| compound | symmetry | method | volume [Å³ per atom] |
|---|---|---|---|
| PtTeSe | Pmn21 | MACE-MPA-0 (machine-learned potential) | 23.8 |